Calculated properties

formula	space group	system	method	mean electron effective mass [m_e]
InI	Cmcm, no. 63	+1.6% axial strain along [010] at fixed cross-section	DFT-r2SCAN	0.26